| Compound | Space group | System | Theory | Remark | Result |
|---|---|---|---|---|---|
| 8-formula-unit perovskite SrTiO3 cell containing 1 Zn and 2 Nb in place of Ti atoms | - | relaxed to zero stress, lowest-energy configuration sampled, SG P1 | r²SCAN+rVV10 | not checked against measurements; functionals give different space groups | avg. bond distance for Ti 1.951 angstrom; length of the shortest bond to any titanium atom 1.847 angstrom; ECoN(Ti) 5.8; maximum displacement d_max of Ti from its ideal site 0.11 angstrom; maximum displacement d_max of O from its ideal site 0.35 angstrom |
| tetragonal Hf0.5Zr0.5O2 in P42/nmc with Y at 6.25% and Sc at 6.25% of the cation sites and O vacancies at 3.12% of the O sites for charge neutrality | - | fully relaxed, single Hf14Zr14Y2Sc2O62 SQS | r²SCAN+rVV10 | the tetragonal cell is distorted, and is tetragonal only on average | ECN of Y 7.8; mean bond length of yttrium atoms 2.314 angstrom; ECN of Hf 6.7; mean bond length of hafnium atoms 2.135 angstrom; ECN of Zr 6.8; mean bond length of zirconium atoms 2.161 angstrom |
| InGaZnO4 | P2/m | missing indium atom, Ga and Zn ordered in rows, charge 0, spin 1/2, on the In site with 6 O at a mean 2.19 Å, about C1 symmetry, nucleus: O with 1 O at 1.31 Å, 1 Zn at 2.22 Å and 1 In at 2.39 Å, 1.31 Å from the atom with the most spin | PBEsol on HSE06 geometries | the state is in doubt | isotropic hyperfine parameter a for ¹⁷O -22.2 MHz; anisotropic ¹⁷O hyperfine coupling constant b (A∥ = a + 2b) -74.4 MHz; net unpaired spin inside the atomic Voronoi polyhedron 0.442 electrons |
| TiO2 in the rutile structure with Al on 2 of the Ti sites and 1 O site left vacant in 16 formula units | - | lowest-energy arrangement identified, coherent (001) epitaxial film on RuO2, Cm, a ≤ b in the ideal rutile setting, single-domain constant-strain response at 0 K | DFT (PBEsol) | the same calculation in r2SCAN+rVV10 missed its lab check; the rutile cell can't hold a distortion that may lower it; a very soft mode makes the permittivity uncertain normal to the film; functionals disagree over twofold along one direction; functionals disagree on whether it's polar; the cell is polar, so this may be a frozen ferroelectric's response; undoped rutile TiO2 comes out much too soft | lowest principal static dielectric constant 68.7; intermediate principal static dielectric constant 96.0; maximum principal static relative permittivity 2730 |
| reaction Mo(N(CH3)2)4(g) + 3 CH3CH2OH(g) → Mo(s) + HN(CH3)2(g) + 3 CH3CHO(g) + 3/2 C2H2(g) + 3 HCN(g) + 17/2 H2(g) | - | - | optB88-vdW//rev-vdW-DF2 | this method missed its lab check, putting depositions too far uphill | reaction energy (electronic) 11.50 eV; Gibbs reaction energy at 200 °C, all gases at 1 bar each 0.58 eV; Gibbs reaction energy at 300 °C, all gases at 1 bar each -1.22 eV; Gibbs reaction energy at 400 °C, all gases at 1 bar each -3.04 eV |
| otherwise H-terminated 4H-SiC(0001) with bilayer steps | - | reaction SiH2Cl* + H* → SiH2* + HCl(g) (elimination from an adsorbed fragment; the group's Cl leaves with the other site's H) at an atom of a step's edge and the lower terrace's nearest (C-SiH2Cl and Si-H), 2.62 nm² simulation cell | HSE06-D3(BJ)//r²SCAN+rVV10 | not checked against measurements; the reference surface relaxed to a lower form | reaction energy to the separated products 1.55 eV; surface reaction energy excluding product desorption 1.34 eV; energy needed to release the adsorbed product into the gas phase 0.21 eV |
| HfF4(100) with one added HfF4 unit | - | reaction Hf(PMe3)2* + 4 F* → HfF4(PMe3)2(g) at the added Hf atom (originally bonded to 6 F), in-plane supercell area: 1.52 nm2 | RPBE//r²SCAN+rVV10 | not checked against measurements; a state may be metastable | E_des of the etch product 0.22 eV |
| amorphous SiO2 with 4.1 OH per 100 Å² of surface | - | reaction O-[C5H13O2Si]* + HfCl4 → O-HfCl3* + [C5H13O2Si]Cl at a full inhibitor layer of trimethoxy(propyl)silane (bound by Si(nPr)(OMe)3 + H* → SiC5H13O2* + CH4O; 2.8 per nm²), less one molecule per cell,, 1.45 nm² periodic slab model | rev-vdW-DF2//r²SCAN+rVV10 | not checked against measurements; an unconfirmed saddle; one patch of a glass that a learned potential made; the slab has a lower form | saddle-point energy relative to the isolated reactants 1.05 eV; surface reaction barrier starting from the adsorbed state 2.09 eV |
| one Co atom on free-standing pristine monolayer h-BN, at 2% biaxial tension | - | - | rev-vdW-DF2 on r²SCAN+rVV10 geometries | the same calculation in r2SCAN+rVV10 missed its lab check | E_bind at the most favourable binding site, free-atom reference, positive when bound 0.63 eV; saddle-point energy for permeation relative to the free atom 3.92 eV |
| bare TiN(100) versus amorphous Al2O3 with 7.2 OH per nm² | - | initial uptake of bis(ethylbenzene)molybdenum after the inhibitor aniline (100 Pa; a layer with a one-molecule gap in each cell wherever it stays), precursor at 10 Pa | transition-state theory on rev-vdW-DF2//r²SCAN+rVV10 (no better than guessing on published processes) | this method missed its lab check on sticking probabilities; first steps on ideal surfaces, not a film's selectivity; one patch of a glass that a learned potential made; the slab has a lower form; this approach missed its lab check on selectivity; uptake on TiN(100) is rough | log10(rate on TiN(100) / rate on Al2O3) at 150 °C -4.3 |
| the reaction Al(CH3)3I* + TaI4* → Al(CH3)2I* + Ta(CH3)I4* on Al-terminated Al3Ta(110) | - | - | rev-vdW-DF2 | this method missed its lab check; only an estimate, as no saddle converged; further bonds break past the saddle | E_act vs. separately adsorbed reactants 1.27 eV |
| Cu(111) (clean surface) | - | Cl atom (in Cl4Mo; bonded to Mo, and to Cu of the surface; one of 2 alike) of the adsorbed product of the step MoCl5 → MoCl4* + Cl*, adsorbate coverage of 1.14 per nm² | r²SCAN on r²SCAN+rVV10 geometries | the product may have lower forms | initial-state Bader charge of Cl (no core hole) -0.57 e; final-state Bader charge of Cl, including the core-hole charge -0.02 e; adsorbate's uptake of Bader electrons in response to core ionisation (overstates the charge transfer) 0.64 |